Computed values

| Compound | Space group | Functional | Remark | Energy relative to the fcc structure [meV/atom] |
|---|---|---|---|---|
| Xe (xenon) | P6_3/mmc | LDA (VWN) | doubtful: it includes the strain energy of another functional's geometry | -1.35 |